DFT results

At the r2SCAN+rVV10 level, SnSiSe4 (#121) shows a density of 4.69 g cm⁻³, an energy relative to competing phases of 56 meV/atom and a cohesive energy of 3.60 eV/atom. According to r2SCAN+U, LaFeGe2O7 (#14) has a volume of 13.0 Å^3/atom. According to phonons alone in r2SCAN, at 300 K, Sc4TiN5 (#87) (spin-orbit: if heavy) has a phonon-limited electrical resistivity at 300 K of 21.19 uOhm cm and a conduction-electron mean free path at 300 K calculated with r2SCAN plus any correction for spin-orbit interaction of 10.1 nm. At the r2SCAN level, Be2Ge3O8 (#31) shows a volume of 8.6 Å^3/atom. According to r2SCAN, VS3 (#58) has a G of 40 GPa and a tensile modulus of 95 GPa. According to r2SCAN's bands fitted to HSE06's (with spin-orbit coupling), CdAsP (#24) (temperature: 600, bands: hse06, carriers: holes, doping: 19) has an Eg used (HSE06+SOC) of 1.16 eV. In the lab, Ca3Al2Si3O12 (Ia-3d) shows a bulk modulus of 169.1 GPa (grossular). At the r2SCAN level, Ca3Al2Si3O12 (#230) shows a K0 of 171 GPa. At the HSE06 level, Cs2Tl8LuAl9Ge10O40 (#81) shows a volume of 19.2 Å^3/atom. According to HSE06 with spin-orbit coupling where it matters, at 300 K, TcAlSi (#129) has a conduction-band DOS effective mass from HSE06 of 2.04 mₑ. At the r2SCAN+U level, FeMoO3 (#155) shows a G of 75 GPa and a tensile modulus of 200 GPa. According to r2SCAN, AuBS2 (I-42d) has an E_f of -0.13 eV/atom. At the r2SCAN level, the (100) surface of Y6Al2BC (#225) shows a surface energy per unit area of 1.05 J/m². At the HSE06, on the structure from r2SCAN+rVV10 level, MnNbTe (F-43m) shows an electronic contribution to the relative permittivity at the HSE06 level of 23.31. According to the Boltzmann equation for a metal (r2SCAN, scaled by Ziman's formula, with PBEsol's spin-orbit correction), HfZrSb (#62) has a phonon-limited resistivity at 77 K from the Ziman formula (r2SCAN, including any spin-orbit correction) of 11.62 uOhm cm. At the rev-vdW-DF2 level, CsBe2SbF8 (#147) shows a total magnetic moment per atom of 0.00 μ_B/atom. At the r2SCAN+rVV10 level, RaTe3 (#113) shows a total magnetic moment per atom of 0.00 μ_B/atom.